First-principles data

crystal & case & functional & remark & 0 K thermochemical threshold energy [eV] \\
\hline
gas-phase dissociative ionization e⁻ + SiF3(OtBu) → SiF3 + OtBu⁺ (rearranged) + 2 e⁻ & - & PBE0-D3(BJ)//ωB97X-D3(BJ) & not checked against measurements & 11.13 \\
the gas-phase ion-pair formation e⁻ + CFBr2 → CFBr⁺ + Br⁻ + e⁻ & - & r2SCAN-D4//ωB97X-D3(BJ) & not checked against measurements & 8.46 \\
gas-phase ion-pair formation e⁻ + Ru(CO)3(thf) → Ru(CO)2(thf)⁻ + CO⁺ + e⁻ & thf: tetrahydrofuran & ωB97M-V//ωB97X-D3(BJ) & not checked against measurements & 15.25 \\
dissociative ionization of gas-phase PdCl$_2$ by electron impact to give PdCl⁺ + Cl + 2e⁻ & - & ωB97M-V//ωB97X-D3(BJ) & not checked against measurements & 11.88 \\